{"formula": "FeIr4Al3", "sg": "P4/mmm", "xc": "DFT-HSE06", "elastic constant C13 [GPa]": 183.8, "elastic constant C33 [GPa]": 390.4, "elastic constant C44 [GPa]": 150.9, "largest local magnetic moment (spin contribution) [μB]": 3.719, "isotropic Poisson ratio (VRH)": 0.298, "longitudinal wave speed c_L in a polycrystal [km s⁻¹]": 5.407}